DFT results

Formula & Space group & System & Functional & Remark & Result \\
\hline
gallium zinc oxide (amorphous, 1 Ga per 1 Zn) & - & O atom (neighbours Zn at 1.88 Å (which has 4 O), Ga at 1.92 Å (5 O), Zn at 1.95 Å (4 O); 2.62 Å from the defect) at interstitial H (charge -1; as H on metal; nearest metals Ga at 1.5 Å, Zn at 2.8 Å, Zn at 2.9 Å, Ga at 3.1 Å and Ga at 3.2 Å) & LAK ΔSCF on r2SCAN geometries & not checked against measurements; a learned potential made the glass; usually not the lowest form at this charge; without the cell's charged background, about 0.2 eV higher per unit of positive charge & XPS chemical shift ΔE$_{b}$ of the O 1s level relative to its mean in the defect-free film -0.88 eV \\
β-Si$_{3}$N$_{4}$(0001) with 6.0 × 10¹⁴ OH/cm² and 6.0 × 10¹⁴ NH/cm² & - & etch step (*N)2(*NH)SiF + HF(g) → (*N)(*NH)SiF2 + *NH (HF breaking the Si-N back bond (to *N), with a neighbouring group of the surface as the proton's relay), supercell cross-section 1.50 nm² & r2SCAN+rVV10 & the surface is metastable, as it has a lower form & ZPE correction to the activation energy from the adsorbed state 0.02 eV; vibrational zero-point correction to the saddle-point energy relative to the infinitely separated reactants 0.09 eV; ZPE correction to E$_{ads}$ (before reaction) 0.08 eV; ΔZPE of reaction, from isolated reactants to product 0.10 eV \\
ZrSiO4 & I41/amd & F on O's site next to N on O's site, charge -1, spin 1/2, about Cs symmetry, nucleus: Zr with 7 O at 2.15 to 2.32 Å and 1 F at 2.26 Å, with the most spin & r2SCAN on HSE06 geometries & not checked against measurements; this charge is never the stable one & ⁹¹Zr quadrupole coupling constant C$_{Q}$ -41.9 MHz \\
amorphous Ga-Zn oxide (Ga:Zn = 1:5) & - & O vacancy holding one H (charge 0; with one electron trapped on metals) & DFT (r2SCAN) & not checked against measurements; a learned potential made the glass; such forms are almost never the stable ones; most sites may ionize in a larger cell; some sites aren't minima in HSE06 & SD of the complete ESR hyperfine pattern from In, Ga and H (25-site average) 39.8 mT; square root of the second central moment of the full In, Ga and H EPR hyperfine pattern, minimum over 25 sites 0.7 mT; standard deviation σ of the entire electron paramagnetic resonance spectrum due to indium, gallium and hydrogen hyperfine splittings, largest of 25 sites 134.6 mT; 1σ dispersion across 25 sites of the root-mean-square width of the complete electron paramagnetic resonance spectrum from In, Ga and H hyperfine couplings 42.1 mT \\